Computed values

According to r2SCAN+rVV10 with HSE06 band edges, the bismuth telluride (0001)/beryllium telluride (110) interface has a valence band offset of Bi₂Te₃ with respect to BeTe of 0.06 eV and a conduction band offset of Bi₂Te₃ with respect to BeTe of -2.24 eV.